Crystal, Functional, Closest Al-Br separation between the central atom and its ligands [Å], Longest Al–Br distance from central atom to ligand [Å], r(Al-S) between the central atom and the ligand [Å], Intrinsic atomic orbital partial charge on the central aluminum [e], QTAIM atomic charge q(Al) at the central atom [e]
gaseous AlBr3(SMe2), PBE0-D3(BJ), 2.267, 2.280, 2.386, 0.68, 2.34